Computed values

HSE06 + SOC predicts that electrons in ThNCl (P4/nmm) has a thermoelectric power (TEP) at 300 K with doping of 1e+18 per cubic centimetre of -432 μV/K, a thermoelectric power (TEP) at 300 K with doping of 1e+19 per cubic centimetre of -238 μV/K and a thermoelectric power (TEP) at 300 K with doping of 1e+20 per cubic centimetre of -83 μV/K. HSE06 hybrid DFT gives electrons in DyPt3B (P4mm) a thermoelectric power (TEP) at 300 K with doping of 1e+18 per cubic centimetre of 2 μV/K, a thermoelectric power (TEP) at 300 K with doping of 1e+19 per cubic centimetre of 2 μV/K, a thermoelectric power (TEP) at 300 K with doping of 1e+20 per cubic centimetre of 2 μV/K and a thermoelectric power (TEP) at 300 K with doping of 1e+21 per cubic centimetre of -1 μV/K. HSE06 + SOC predicts that holes in RhSnTe (P21/c) has a thermoelectric power (TEP) at 300 K with doping of 1e+18 per cubic centimetre of 392 μV/K, a thermoelectric power (TEP) at 300 K with doping of 1e+19 per cubic centimetre of 215 μV/K, a thermoelectric power (TEP) at 300 K with doping of 1e+20 per cubic centimetre of 115 μV/K and a thermoelectric power (TEP) at 300 K with doping of 1e+21 per cubic centimetre of 49 μV/K. r2SCAN + SOC gives electrons in Mg2Cd3Se5 (I-4m2) a thermoelectric power (TEP) at 300 K with doping of 1e+18 per cubic centimetre of -261 μV/K, a thermoelectric power (TEP) at 300 K with doping of 1e+19 per cubic centimetre of -98 μV/K and a thermoelectric power (TEP) at 300 K with doping of 1e+20 per cubic centimetre of -26 μV/K.